{"formula": "(210)-oriented MnMoNb₄ surface", "sg": "P4/mmm, #123", "case": "without spin polarization", "xc": "r²SCAN", "surface energy [J/m²]": 2.80}
{"formula": "W3NiB3", "sg": "Cmcm", "case": "(130) surface, no spin", "xc": "r²SCAN", "surface energy [J/m²]": 3.04}
{"formula": "(303̄1)-oriented Rh₆ScGe₄ surface", "sg": "P6̄m2, #187", "xc": "r²SCAN", "surface energy [J/m²]": 1.74}
{"formula": "TaCuAl", "sg": "Amm2", "case": "(010) surface", "xc": "r²SCAN", "surface energy [J/m²]": 2.29}
{"formula": "(112)-oriented Al₄V₂Sc surface", "sg": "I4/mmm, #139", "xc": "PBEsol", "surface energy [J/m²]": 2.03}
{"formula": "(113)-oriented Pd₈Fe₃ surface", "sg": "C2/m, #12", "xc": "r²SCAN", "surface energy [J/m²]": 1.60}
{"formula": "(312)-oriented GaIrTi₆ surface", "sg": "Pm3̄, #200", "xc": "LDA", "surface energy [J/m²]": 2.35}
{"formula": "(310)-oriented Sc₅Sb₄S surface", "sg": "I4/m, #87", "xc": "r²SCAN+rVV10", "surface energy [J/m²]": 0.69}
{"formula": "(101̄3)-oriented Ag₂CaTe₂ surface", "sg": "P3̄m1, #164", "xc": "r²SCAN", "surface energy [J/m²]": 0.33}
{"formula": "(100)-oriented Bi₃PbIn₄ surface", "sg": "I4/mcm, #140", "xc": "r²SCAN", "surface energy [J/m²]": 0.31}
{"formula": "(130)-oriented Ta₅NaK₄O₁₅ surface", "sg": "Pmm2, #25", "xc": "r²SCAN", "surface energy [J/m²]": 1.14}
{"formula": "LiSrTl4", "sg": "Cmcm", "case": "(010) surface", "xc": "r²SCAN", "surface energy [J/m²]": 0.48}
{"formula": "(213̄1)-oriented SnInBr₃ surface", "sg": "R3c, #161", "xc": "r²SCAN+rVV10", "surface energy [J/m²]": 0.18}
{"formula": "(211)-oriented SnCu₂BaSe₄ surface", "sg": "Ama2, #40", "xc": "r²SCAN+rVV10", "remark": "may be polar", "surface energy [J/m²]": 0.58}
{"formula": "(0001)-oriented V₂Mn₅Pb₃O₁₆ surface", "sg": "P3̄m1, #164", "xc": "r²SCAN+U", "surface energy [J/m²]": 0.67}
{"formula": "(121)-oriented AuLi₃S₂ surface", "sg": "Ibam, #72", "xc": "r²SCAN", "surface energy [J/m²]": 0.45}